Computed values

Crystal	Space group	Method	Shortest distance from Ni to its first shell of neighbours [Å]	Longest distance from Ni to its first shell of neighbours [Å]
PdNi3Ge2Si2	#6	DFT (PBE)	2.316	2.835
HfNiSi4	#13	DFT (PBEsol)	2.278	2.431
ordered PdNi3Ge0.5Si3.5	#6	DFT (PBEsol)	2.239	2.827
Ni4GeSi3	Pm	DFT (PBEsol)	2.257	2.741
Ag4CuNiSn2	#6	DFT (PBE)	2.697	3.226
Pt4PdNi3Si8	#6	DFT (LDA)	2.273	2.823
RuCo2NiSi8	#12	DFT (PBE)	2.339	2.382
PtNi3	#12	DFT (PBE)	2.528	2.639